First-principles data

With r²SCAN, we obtain for CeZn2 (space group Imma) a free-carrier plasma energy without interband screening of 2.68 eV, an unscreened plasma energy (minimum over polarisation directions) of 2.57 eV, a lowest plasmon energy of 13.07 eV, a localised surface plasmon Q factor (−ε_1/ε_2) for 633 nm light of 0.36, an α_s (opaque sample) of 39 % and a T_lum (film thickness 10 nm) of 26 %. Calculations on tetragonal RhCrSbO6 (space group P42nm) with HSE06 yield a computed smallest valence-to-conduction band separation at the same k-point of 1.35 eV.